{"compound": "tetragonal Al3 Cu1 P2 Se2", "space_group": "P-4m2", "method": "PBEsol", "mean electron effective mass [m_e]": 0.40}
{"compound": "BaMg3La2", "space_group": "P4/mmm", "method": "r2SCAN", "density of states within about 0.2 eV of the Fermi level [states/eV per atom]": 0.921, "Drude plasma energy (mean over directions) [eV]": 2.834, "Drude plasma energy (in the basal plane) [eV]": 2.921, "Drude plasma energy (along c) [eV]": 2.650, "resistivity times mean free path, ρλ (mean over directions) [10⁻¹⁶ Ω m²]": 22.27, "resistivity times mean free path, ρλ (in the basal plane) [10⁻¹⁶ Ω m²]": 20.65}